compound & space group & case & theory & result \\
\hline
SeTe$_3$TiW & P3m1 & at 2 GPa & rev-vdW-DF2 & minimum optical phonon frequency ω$_{min}$ at the Γ point (imaginary modes negative) 27.75 cm-1 \\
B$_2$InN$_4$Y & P2/m & - & HSE06@PBE & calculated smallest valence-to-conduction band gap at the same k-point 3.397 eV \\
Br$_4$CsKPd & Pmmm & - & DFT-LDA & atomic volume 33.9 A^3/atom \\
Ge2Sc2Te5 & P-3m1 & -1% biaxial strain in the (0001) plane & rev-vdW-DF2 & atomic volume 28.2 A^3/atom \\